Simulation summary

Compound & Symmetry & System & Theory & Result \\
\hline
GePb4C5 & R3m & - & optB88-vdW & atomic volume 18 A^3/atom \\
Bi$_{2}$S$_{3}$ & - & 2D sheet, +1.2% biaxial strain in its plane & SevenNet-0 (machine-learned potential) & lowest optical phonon frequency at Γ (imaginary shown as negative) 28.83 cm⁻¹ \\